HSE06-D3(BJ)//r2SCAN+rVV10 with a CCSD(T) cluster correction predicts that the etch step (*N)2(*NH)Si(OH) + H2O(g) → (*N)2Si(OH)2···*NH2 (H2O adding across the Si-N back bond (to *NH), with a neighbouring group of the surface as the proton's relay) on OH/NH-terminated β-Si₃N₄(0001) (6.0 OH/nm², 6.0 NH/nm²) (simulation cell of 1.50 nm²) (remark: not checked against measurements; the surface is metastable, as it has a lower form) has a pre-reaction adsorption energy (negative = favorable) of -0.55 eV and a product energy relative to the separated reactants of 1.03 eV.
r2SCAN+rVV10 predicts that one Ne atom in amorphous sp²-bonded BN (at one cell's bottleneck, in a ring of 7 B and 7 N atoms, centred 1.63 Å from the nearest atom of the undisturbed glass, closest contact Ne to N 2.33 Å) (remark: not checked against measurements; the glass is a bond-switching model; bonds of the glass change) has a permeation activation energy EP (maximum along the most favorable pathway through the glass, measured from the free gas) of 1.56 eV, an Ea for diffusion (highest transition state on the easiest route through the glass vs. the most stable site) of 1.75 eV and a ZPE correction to the activation energy of permeation of 0.04 eV.